Simulation summary

| Crystal | Symmetry | Functional | Result |
|---|---|---|---|
| Fe2CrSe4 | No. 8 | r²SCAN | Bader volume averaged over Fe sites 11.2 Å³; Bader volume averaged over Cr sites 10.5 Å³; Bader volume averaged over Se sites 25.7 Å³ |
| ScRu5Ga6 | No. 71 | r²SCAN | Bader volume averaged over Sc sites 10.1 Å³; Bader volume averaged over Ru sites 17.4 Å³; Bader volume averaged over Ga sites 12.1 Å³ |
| RbNa(NH2)2 | No. 62 | r2SCAN+rVV10 | Bader volume averaged over Rb sites 26.0 Å³; Bader volume averaged over Na sites 9.3 Å³; Bader volume averaged over N sites 20.3 Å³; Bader volume averaged over H sites 4.8 Å³ |
| Pd2HfSn | No. 59 | r²SCAN | Bader volume averaged over Pd sites 18.9 Å³; Bader volume averaged over Hf sites 13.6 Å³; Bader volume averaged over Sn sites 19.1 Å³ |
| Sc3SnO | No. 127 | r²SCAN | Bader volume averaged over Sc sites 12.5 Å³; Bader volume averaged over Sn sites 38.4 Å³; Bader volume averaged over O sites 12.6 Å³ |
| Sc3Au5 | P4/mmm | r²SCAN | Bader volume averaged over Sc sites 10.5 Å³; Bader volume averaged over Au sites 23.4 Å³ |
| Sc6Ni2Sb | Immm | r²SCAN | Bader volume averaged over Sc sites 15.4 Å³; Bader volume averaged over Ni sites 26.3 Å³; Bader volume averaged over Sb sites 40.2 Å³ |
| Rh3Bi2S2 | No. 166 | r²SCAN | Bader volume averaged over Rh sites 16.9 Å³; Bader volume averaged over Bi sites 22.3 Å³; Bader volume averaged over S sites 19.9 Å³ |
| AgPtRhO4 | No. 74 | r²SCAN | Bader volume averaged over Ag sites 19.9 Å³; Bader volume averaged over Pt sites 13.5 Å³; Bader volume averaged over Rh sites 12.6 Å³; Bader volume averaged over O sites 10.5 Å³ |
| La12Ni2Ir5 | No. 12 | r²SCAN | Bader volume averaged over La sites 26.4 Å³; Bader volume averaged over Ni sites 24.9 Å³; Bader volume averaged over Ir sites 37.5 Å³ |
| Pd2Te3 | No. 166 | r2SCAN+rVV10 | Bader volume averaged over Pd sites 18.4 Å³; Bader volume averaged over Te sites 26.2 Å³ |
| Ca2Y4Sb3N2 | I4/mmm | r2SCAN+rVV10 | Bader volume averaged over Ca sites 15.1 Å³; Bader volume averaged over Y sites 15.7 Å³; Bader volume averaged over Sb sites 47.6 Å³; Bader volume averaged over N sites 18.4 Å³ |
| ordered Sn0.5Ge0.5 | No. 186 | r²SCAN | Bader volume averaged over Sn sites 29.3 Å³; Bader volume averaged over Ge sites 28.2 Å³ |
| AgSbS | No. 62 | r2SCAN+rVV10 | Bader volume averaged over Ag sites 23.2 Å³; Bader volume averaged over Sb sites 30.4 Å³; Bader volume averaged over S sites 26.1 Å³ |
| SrPt2Al3 | No. 12 | r²SCAN | Bader volume averaged over Sr sites 19.6 Å³; Bader volume averaged over Pt sites 37.4 Å³; Bader volume averaged over Al sites 8.6 Å³ |
| Fe2ZrI8 | C2/m | r2SCAN+U+rVV10 | Bader volume averaged over Fe sites 15.1 Å³; Bader volume averaged over Zr sites 14.3 Å³; Bader volume averaged over I sites 48.0 Å³ |